crystal	symmetry	system	theory	remark	¹¹B Fermi contact term A_iso [MHz]	b(¹¹B) (A∥ = a + 2b) [MHz]
h-BN	P63/mmc	B on N's site next to C on N's site, at the measured lattice, charge 0, spin 1/2, about C1 symmetry, nucleus: B with 2 N at 1.45 to 1.48 Å and 1 C at 1.61 Å, 3.36 Å from the atom with the most spin	HSE06	in a test radical the isotropic part was over 25% off the all-electron value	31.3	3.71